Simulation summary

(001)-oriented ferroelectric KNbO3 film (P4mm) sandwiched between short-circuited TiC(001) electrodes, 17 cation planes thick, ending in KO, rock-salt TiC strained to fit the film, abrupt single-domain model, at the interface that the polarization points away from; r²SCAN+rVV10 (remark: not checked against measurements; the electrode is strained by up to 8.1%); areal density of contacts from the film's K to the electrode's C: 25.4 per nm²; shortest length of contacts from the film's K to the electrode's C: 3.32 Å; mean length of contacts from the film's K to the electrode's C: 3.32 Å